When HfV5CN5 in P3m1 (-1.2% biaxial strain in the (0001) plane) is calculated with r2SCAN meta-GGA, the out-of-plane strain normal to (0001) is 0.837 %.
We ran r2SCAN meta-GGA on Ga$_2$PAs in P3m1 (+1.5% equibiaxial strain in (0001)) and found that its out-of-plane strain normal to (0001) is -0.597 %.
We ran DFT (PBEsol) on nitratine (NaNO$_3$) in R-3c (-2.4% equibiaxial strain in (0001)) and found that its out-of-plane strain normal to (0001) is 3.064 %.
When Co3NiGe4 in R3 (+1.6% biaxial strain in the (0001) plane) is calculated with DFT (PBEsol), the out-of-plane strain normal to (0001) is -1.167 %.
We ran DFT (PBEsol) on AlScLa$_2$O$_6$ in R-3 (+1% equibiaxial strain in (0001)) and found that its out-of-plane strain normal to (0001) is -0.662 %.
We ran rev-vdW-DF2 on Ga₂AsBr in R3m (+1% biaxial strain in the (0001) plane) and found that its out-of-plane strain normal to (0001) is -0.727 %.
When AlGa$_7$P$_8$ in P3m1 (-3% equibiaxial strain in (0001)) is calculated with DFT (PBEsol), the out-of-plane strain normal to (0001) is 1.285 %.
When α-quartz SiO2 in P3221 (+1.2% biaxial strain in the (0001) plane) is calculated with DFT (PBE), the out-of-plane strain normal to (0001) is -0.259 %.
When Cd$_7$S$_5$Se$_2$ in R3m (-4.5% equibiaxial strain in (0001)) is calculated with DFT (PBE), the out-of-plane strain normal to (0001) is 3.819 %.
When Sn$_3$GeS$_2$Se$_6$ in P-3m1 (+1.6% equibiaxial strain in (0001)) is calculated with PBE+D3(BJ), the out-of-plane strain normal to (0001) is -1.936 %.
We ran rev-vdW-DF2 on MoW$_3$Te$_8$ in P-6m2 (+3% equibiaxial strain in (0001)) and found that its out-of-plane strain normal to (0001) is -1.489 %.
We ran PBE+D3(BJ) on WVS₂Se₂ in P3m1 (+1% biaxial strain in the (0001) plane) and found that its out-of-plane strain normal to (0001) is -0.376 %.